Calculated properties

Within hybrid DFT (HSE06), the Hf-Au-Sn compound HfAuSn (F-43m) is found to have a volume of 22.5 Å^3/atom. Ga3AlSb4 (gallium aluminum antimonide) (Amm2) (uniaxial [001] strain of +2.4%, laterally clamped) was studied in hybrid DFT (HSE06), where its lowest q = 0 optical phonon frequency ν_opt (minus sign if imaginary) equals 47.37 cm⁻¹. Within PET-OMAD-S (machine-learned potential), the Mg-Sc-Cu-Sn compound MgScCuSn (F-43m) (constrained to the MgScPdSn lattice) is found to have a lowest q = 0 optical phonon frequency ν_opt (minus sign if imaginary) of 81.36 cm⁻¹. In4NAs3 (Amm2) (constrained to the In4NP3 lattice) was studied in HSE12+SOC, where its DOS near EF (about ±0.2 eV) equals 0.050 states/eV per atom. Within N12, the Pd-Pt-Ag-Al compound PdPtAgAl (I4/mmm) is found to have a DOS near EF (about ±0.2 eV) of 0.280 states/eV per atom. Within hybrid DFT (HSE06), the Pd-In compound PdIn (Pnma) is found to have a volume of 18.1 Å^3/atom. Rb2Cs2Zn4As3P (Cm) was studied in DFT (PBEsol), where its bulk modulus B0 equals 35 GPa. Within hybrid DFT (HSE06), Ti6InGe (titanium indium germanide) (P-6m2) is found to have a volume of 16.8 Å^3/atom.